Simulation summary

| compound | symmetry | system | theory | remark | ΔE relative to the Imm2 configuration [meV/atom] |
|---|---|---|---|---|---|
| Ga3P2As | Cc | - | GFN1-xTB (tight binding) | - | 0.106 |
| SnGeSi$_{4}$ | C222$_{1}$, #20 | - | GFN1-xTB (tight binding) | - | -47.19 |
| Pb3S2Se | Cmcm | - | PET-OMAD-S (machine-learned potential) | doubtful | -0.827 |
| AlGa$_{2}$P$_{3}$ | Cm, #8 | - | DFT (LDA) | doubtful: it includes the strain energy of another functional's geometry | -0.171 |
| CdZn2Se3 | Cc | - | PET-MAD-S 1.6 (machine-learned potential) | - | -0.066 |
| W$_{2}$VTiN$_{2}$ | C222$_{1}$, #20 | - | DFT-PBEsol | doubtful: it includes the strain energy of another functional's geometry | -3.267 |
| Ga$_{3}$PAs$_{2}$ | Cm, #8 | - | DFT-PBE | - | 2.056 |
| Zn$_{2}$MgS$_{3}$ | Cm, #8 | Cm order | HSEsol | doubtful: it includes the strain energy of another functional's geometry | 3.472 |
| ordered In$_{0.4}$Ga$_{0.4}$Al$_{0.2}$P | F222, #22 | - | MS2 | doubtful: it includes the strain energy of another functional's geometry | -2.583 |
| Al$_{3}$AsSb$_{2}$ | Cm, #8 | - | SCAN | doubtful: it includes the strain energy of another functional's geometry | 9.199 |
| ZrHf$_{2}$CN$_{2}$ | C2/m, #12 | C2/m order | DFT (LDA) | doubtful: it includes the strain energy of another functional's geometry | 0.500 |
| ordered Ta$_{0.5}$Nb$_{0.5}$Sb | P1, #1 | P1 order with 56% unlike pairs | HSEsol | doubtful: it includes the strain energy of another functional's geometry | 1.528 |
| Al$_{2}$GaSc$_{2}$Sb$_{5}$ | P1, #1 | Cm order with 42% unlike pairs | LAK | doubtful: it includes the strain energy of another functional's geometry | 2.383 |
| Cu$_{2}$GeSe$_{3}$ | Cc, #9 | - | SevenNet-l3i5 (machine-learned potential) | - | 0.531 |
| SnSi$_{2}$Ge$_{3}$ | Cm, #8 | Cm order | B3LYP | doubtful: it includes the strain energy of another functional's geometry | 13.81 |
| HfAl$_{2}$MgO$_{6}$ | Pmma, #51 | Pmma order with 33% unlike pairs | MACE-MPA-0 (machine-learned potential) | - | 43.47 |